compound  symmetry  case  functional  remark  result
HfO2  Pca21  La on Hf's site next to Ta on Hf's site, in its lowest form at each charge  DD-r2SCAN  not checked against measurements  relaxation volume for q = -1, E_F at the VBM 13.2 Å^3; relaxation volume in charge state -1 with the Fermi level at the conduction band minimum 11.4 Å^3
4H-silicon carbide  -  Mg–P defect pair (MgSi–PSi), in its lowest form at each charge  DD-r2SCAN  not checked against measurements  relaxation volume for q = +1, E_F at the VBM 4.7 Å^3; relaxation volume in charge state +1 with the Fermi level at the conduction band minimum 5.2 Å^3; strain derivative of the defect formation energy, dE_f/dε, for biaxial tension in the (001) plane, q = +1, E_F at the VBM -170 meV/%; rate of change of the formation energy with uniaxial-stress tensile strain along [100], q = +1, Fermi energy at the valence band edge, lowest value over orientations -95 meV/%; max ∂E_form/∂ε for [100] uniaxial stress, tension positive, maximum taken over orientations, charge state q = +1, ε_F = VBM -45 meV/%
wurtzite gallium nitride  P6₃mc, No. 186  Ge–Mg defect pair (GeGa–MgGa), in its lowest form at each charge  HSE06  not checked against measurements  defect relaxation volume for q = 0 1.5 Å^3; slope of the defect formation energy versus biaxial strain in the (001) plane (tensile positive) for charge state 0 -43 meV/%; minimum ∂E_form/∂ε over orientations, uniaxial tension along [100] with lateral relaxation, charge state 0 -21 meV/%; dE_f/dε for uniaxial stress ∥ [100] (ε > 0 in tension, q = 0, max. over orientations) -11 meV/%
C-type yttrium oxide  -  Ge–Hf defect pair (GeY–HfY), in its lowest form at each charge  r²SCAN  not checked against measurements  relaxation volume for q = -2, E_F at the VBM 4.1 Å^3; relaxation volume in charge state -2 with the Fermi level at the conduction band minimum -4.6 Å^3; min. slope of formation energy vs. (001) biaxial tensile strain across orientational variants of the defect, q = -2, E_F = VBM -106 meV/%; largest (most positive) strain derivative of the formation energy among defect orientations, (001) biaxial tension, charge state -2, Fermi level at the valence band maximum 7 meV/%; rate of change of the formation energy with uniaxial-stress tensile strain along [110], q = -2, Fermi energy at the valence band edge, lowest value over orientations -56 meV/%; max ∂E_form/∂ε for [110] uniaxial stress, tension positive, maximum taken over orientations, charge state q = -2, ε_F = VBM 55 meV/%
rutile germanium dioxide  -  Ir atom occupying a Ge lattice site (IrGe), in its lowest form at each charge  HSE06  not checked against measurements  relaxation volume for q = -1, E_F at the VBM 6.6 Å^3; relaxation volume in charge state -1 with the Fermi level at the conduction band minimum -1.9 Å^3; strain derivative of the defect formation energy, dE_f/dε, for biaxial tension in the (001) plane, q = -1, E_F at the VBM -80 meV/%; dE_f/dε (uniaxial stress ∥ [100], tensile ε > 0, q = -1, E_F = E_VBM) -22 meV/%
corundum (alumina)  -  Mg–Si defect pair (MgAl–SiAl), in its lowest form at each charge  HSE06  the pair may not be bound; not checked against measurements  relaxation volume for q = -2, E_F at the VBM 14.1 Å^3; relaxation volume in charge state -2 with the Fermi level at the conduction band minimum -2.4 Å^3; strain derivative of the defect formation energy, dE_f/dε, for biaxial tension in the (001) plane, q = -2, E_F at the VBM -579 meV/%; rate of change of the formation energy with uniaxial-stress tensile strain along [100], q = -2, Fermi energy at the valence band edge, lowest value over orientations -220 meV/%; max ∂E_form/∂ε for [100] uniaxial stress, tension positive, maximum taken over orientations, charge state q = -2, ε_F = VBM -193 meV/%
alpha-quartz silica  P3₂21, No. 154  Ge–vacancy defect pair (GeSi–VSi), in its lowest form at each charge  r²SCAN  depends on the cell's size; not checked against measurements  defect relaxation volume for q = 0 -2.9 Å^3; slope of the defect formation energy versus biaxial strain in the (001) plane (tensile positive) for charge state 0 -100 meV/%; minimum ∂E_form/∂ε over orientations, uniaxial tension along [100] with lateral relaxation, charge state 0 -89 meV/%; dE_f/dε for uniaxial stress ∥ [100] (ε > 0 in tension, q = 0, max. over orientations) 29 meV/%